DFT-PBEsol predicts that NbPdSi in Pnma has a calculated band-gap energy of 0.00 eV. vdW-DF predicts that MgZnNa₄Si₂Se₈ in Amm2 has a calculated direct gap Eg,dir of 1.309 eV. SevenNet-l3i5 (machine-learned potential) predicts that SmLa2O4Cl in P4/mmm has a volume per atom of 19.4 Å³/atom. PET-OMat-S (machine-learned potential) gives Fe₂Rh₅Pt in I4/mmm (+1.5% isotropic strain within the (001) plane) a volume per atom of 14.0 Å³/atom. DFT-r2SCAN gives GdInS₂ in R-3m a largest on-site spin moment of 6.768 μ_B. LAK predicts that Cd₂GeSe₄ in I-4 (remark: doubtful: it includes the strain energy of another functional's geometry) has a ΔHf of -0.59 eV/atom. rev-vdW-DF2 predicts that WMoS₂Te₂ in R3m (remark: doubtful: the gap is so narrow that the bands may be crossed or inverted) has a calculated direct gap Eg,dir of 1.324 eV. DFT (LDA) gives Ni₃Ga in I4/mmm (ε_[110] = +1.5%, uniaxial) a Fermi-surface average of vF of 1.886 10⁵ m/s. DFT-r2SCAN gives CsY5S8 in C2/m (-2.4% biaxial strain in the (001) plane) a volume per atom of 26.6 Å³/atom. HSE06+D3(BJ) predicts that C₆H₂B₂Cl₂O₄ in P-1 (remark: doubtful) has a CBM effective mass of 2.43 m_e. GW (G0W0@PBEsol) predicts that Zn₄SiGe₃O₁₂ in Cm (+2% isotropic strain within the (010) plane) has a calculated direct gap Eg,dir of 5.317 eV. DFT-HSE06 predicts that CaMg₂CdTe₃Se in C2/m has an a-axis lattice constant of 8.489 Å, a b lattice parameter of 12.00 Å, a c of 5.919 Å, a theoretical density of 5.095 g/cm3 and an average distance from each atom to its closest neighbor of 2.859 Å. DFT-PBEsol predicts that CrIr₇ in Fm-3m has a polycrystalline longitudinal elastic wave velocity vl of 5.659 km s⁻¹, a speed of sound (shear waves, polycrystal) of 3.341 km s⁻¹ and a Debye characteristic temperature from elastic data of 459.3 K. rSCAN predicts that SrPd2GaAl in I-4m2 has a D(E) averaged from about 0.2 eV below to about 0.2 eV above EF of 0.471 states/eV per atom. r2SCAN+SOC predicts that YbNiIn₂ in Cmcm (ε_[010] = -3%, uniaxial) has a D(E) averaged from about 0.2 eV below to about 0.2 eV above EF of 3.365 states/eV per atom. DFT-r2SCAN gives Ca₂Ni₃CuSnSi in P3m1 (lattice fixed to that of Ca₂Ni₃CuSiGe) a second-order elastic constant C33 of 111.0 GPa, a second-order elastic constant C44 of 23.54 GPa, a Poisson's ratio (Voigt–Reuss–Hill average) of 0.304, a polycrystalline longitudinal elastic wave velocity vl of 5.116 km s⁻¹, a speed of sound (shear waves, polycrystal) of 2.715 km s⁻¹ and a Debye characteristic temperature from elastic data of 349.0 K.